trigonal Na3Cl2Br (P-3m1, No. 164) / LDA / average volume per atom: 22 Å³ per atom
Mo2RhAg (Pmmm), on the lattice of Mo2RhNi / HSE06 (remark: without LO-TO splitting) / top zone-centre optical mode: 287 cm⁻¹
monoclinic ordered Sn0.5Si0.5O2 (P2/c, No. 13) / r2SCAN / conduction-band effective mass: 0.31 m_e
Sb4AlN5 (I-4m2) / LDA / average volume per atom: 16 Å³ per atom